Calculated properties

At the r2SCAN+rVV10//rev-vdW-DF2 level, adsorbed CCHCHCHCO on Rh(111) with preadsorbed O at 7.9 atoms/nm² (1.01 nm² cell) (remark: the same calculation in rev-vdW-DF2 missed its lab check on clean surfaces; the layer rearranges into a higher form than its reference, and a lower one may exist; the search may have missed a lower arrangement of the layer; the slab's lower magnetic state isn't used) shows an E_form (ref. CH4(g), H2O(g), H2(g)) of 7.45 eV and a ΔE_ads relative to the clean surface (positive = weaker adsorption) of 1.99 eV.
At the r2SCAN level, interstitial O in amorphous InGaZnO4 of low density (5.24 g/cm³) (at a site where it rests at charge 0 as a peroxide ion, with O bonded to In at 2.14 Å, In at 2.15 Å, and O bonded to Zn at 2.04 Å, In at 2.28 Å, Fermi level at the conduction band minimum, against ½O2) (remark: a learned potential made the glass; not checked against measurements, and a related check on crystals missed; one site in one model; includes a lasting rearrangement of the glass) shows an E_f (q = -2) of -1.28 eV.